[HSE06//r2SCAN+rVV10] rearranged fluorinated m-HfO₂(-111) with surface F, after 4.6 O/nm² are each replaced by 2 F, reaction O(surface) + 2 HF(g) → 2 F(surface) + H2O(g), 1.31 nm² surface cell (remark: not checked against measurements; a rebuilt layer, which a real surface needn't reach): coverage-averaged reaction energy, 0 → this coverage = -1.21 eV, ΔEr averaged over the coverage interval starting at 3.1 nm⁻² and ending at this coverage = -1.20 eV
[rev-vdW-DF2] RhH(PF3)4 adsorbed on Si-terminated MnP-type RhSi(011) (axes b < a < c) (remark: this method missed its lab check on binding energies): ΔG_ads (harmonic approximation, 200 °C, 10 Pa) = 0.72 eV, ΔG_ads (harmonic approximation, 300 °C, 10 Pa) = 0.99 eV, ΔG_ads (harmonic approximation, 400 °C, 10 Pa) = 1.26 eV